Computed values

HfTiTe6 (Pm, monoclinic) was studied in HSE06 hybrid DFT, where its density of states within about 0.2 eV of the Fermi level equals 0.251 states/eV per atom.

Within M11-L, Ra2ZnSeO6 (Fm-3m, cubic) (fixed Ra2ZnTeO6 cell) is found to have a density of states within about 0.2 eV of the Fermi level of 0.359 states/eV per atom.

Within DFT (PBEsol), TaNbSi3C5 (P3m1) (at 1.5 GPa) (remark: doubtful: the average over energy may be far from the value at the Fermi level itself, and can even change the other way) is found to have a density of states within about 0.2 eV of the Fermi level of 0.354 states/eV per atom.

Within HSE06 hybrid DFT, Ti2ZnGa5 (Cmmm) is found to have a density of states within about 0.2 eV of the Fermi level of 0.397 states/eV per atom.

Zr2Nb2CN3 (P4mm) was studied in WC, where its density of states within about 0.2 eV of the Fermi level equals 0.350 states/eV per atom.

Within r2SCAN meta-GGA, SnSi5 (P3m1) (on the lattice of GeSi5) is found to have a density of states within about 0.2 eV of the Fermi level of 0.076 states/eV per atom.

Within LDA (VWN), EuLaZn3In (P3m1) is found to have a density of states within about 0.2 eV of the Fermi level of 1.177 states/eV per atom, a spin polarisation near the Fermi level of 27.60 % and a largest spin moment on one atom of 6.697 μB.

Within TM, GeCu (P6_3/mmc, hexagonal) is found to have a density of states within about 0.2 eV of the Fermi level of 0.334 states/eV per atom.

Within r2SCAN meta-GGA, BaPdAlGa (R3m, rhombohedral) (fixed BaPdZnGa cell) is found to have a density of states within about 0.2 eV of the Fermi level of 0.687 states/eV per atom, a mean Fermi velocity of 3.836 10⁵ m/s, a Drude plasma energy (mean over directions) of 4.128 eV, a Drude plasma energy (in the basal plane) of 4.586 eV, a resistivity times mean free path, ρλ (mean over directions) of 16.32 10⁻¹⁶ Ω m² and a resistivity times mean free path, ρλ (in the basal plane) of 15.85 10⁻¹⁶ Ω m².

Within optB86b-vdW, ZrIrAuIn (F-43m, cubic) is found to have a density of states within about 0.2 eV of the Fermi level of 0.636 states/eV per atom and a mean Fermi velocity of 4.709 10⁵ m/s.

Within LAK, Nb3AlC (Pm-3m, cubic) is found to have a density of states within about 0.2 eV of the Fermi level of 1.302 states/eV per atom.

MnPd2 (C2/m, monoclinic) was studied in DFT (PBEsol) (remark: not the ground state), where its density of states within about 0.2 eV of the Fermi level equals 0.574 states/eV per atom, its spin polarisation near the Fermi level equals 7.24 %, its shear modulus (Hill average) equals 63.55 GPa, its Young's modulus (Hill average) equals 169.2 GPa, its largest spin moment on one atom equals 3.916 μB and its Poisson's ratio (Hill average) equals 0.331. In experiments on MnPd2 (orthorhombic, Pnma), the ordered moment is 4 μB (powder, for Mn, sample with 32 at% Mn, neutron diffraction).

Within HSE06 hybrid DFT, LaYAl2 (P4/mmm, tetragonal) is found to have a density of states within about 0.2 eV of the Fermi level of 0.335 states/eV per atom, a shear modulus (Hill average) of 38.83 GPa, a Young's modulus (Hill average) of 95.43 GPa, an elastic constant C11 of 80.55 GPa, an elastic constant C12 of 47.99 GPa and an elastic constant C13 of 45.01 GPa.

RhCu5 (Cmmm, orthorhombic) (+1.8% [100]/[001] shear strain) was studied in r2SCAN+SOC, where its density of states within about 0.2 eV of the Fermi level equals 0.438 states/eV per atom, its energy relative to the unstrained cell equals 1.073 meV/atom and its shear stress equals 1.580 GPa.

Within r2SCAN meta-GGA, ScAg2Ga2 (I4/mmm, tetragonal) is found to have a density of states within about 0.2 eV of the Fermi level of 0.607 states/eV per atom.

Within r2SCAN+SOC, La6As3P (Cm, monoclinic) is found to have a density of states within about 0.2 eV of the Fermi level of 0.734 states/eV per atom.

Within DFT (PBEsol), Hf2TiN2 (R-3m, rhombohedral) (+2.25% [0001]/[1-100] shear strain) (remark: doubtful: the average over energy may be far from the value at the Fermi level itself, and can even change the other way) is found to have a density of states within about 0.2 eV of the Fermi level of 0.514 states/eV per atom.

CuHfSn (P6_3mc, hexagonal) (fixed CuTiSn cell) was studied in HISS, where its density of states within about 0.2 eV of the Fermi level equals 0.256 states/eV per atom.

Within r2SCAN meta-GGA, LuPt2Al3 (P6/mmm, hexagonal) is found to have a density of states within about 0.2 eV of the Fermi level of 0.368 states/eV per atom, a Drude plasma energy (mean over directions) of 5.279 eV, a Drude plasma energy (in the basal plane) of 4.979 eV, a Drude plasma energy (along c) of 5.834 eV, a resistivity times mean free path, ρλ (mean over directions) of 13.68 10⁻¹⁶ Ω m² and a resistivity times mean free path, ρλ (in the basal plane) of 13.49 10⁻¹⁶ Ω m².

Within r2SCAN meta-GGA, CrRh2 (Immm, orthorhombic) (fixed MoRh2 cell) (remark: doubtful) is found to have a density of states within about 0.2 eV of the Fermi level of 1.000 states/eV per atom, a mean Fermi velocity of 3.714 10⁵ m/s, a spin polarisation near the Fermi level of 23.75 % and a largest spin moment on one atom of 3.176 μB.

HfZn3Ga3 (R-3m, rhombohedral) (fixed VZn3Ga3 cell) was studied in HSE06 hybrid DFT, where its density of states within about 0.2 eV of the Fermi level equals 0.200 states/eV per atom.

Within rVV10, orthorhombic PtSi is found to have a density of states within about 0.2 eV of the Fermi level of 0.243 states/eV per atom.

ZrRu3Si2 (P6/mmm, hexagonal) was studied in HISS, where its density of states within about 0.2 eV of the Fermi level equals 0.430 states/eV per atom.

Within TM, CrMo3Ru2 (R-3m) (-1.2% biaxial strain in the (11-20) plane) is found to have a density of states within about 0.2 eV of the Fermi level of 0.675 states/eV per atom, an energy relative to the unstrained cell of 6.716 meV/atom and a mean in-plane stress, positive in tension of -5.900 GPa.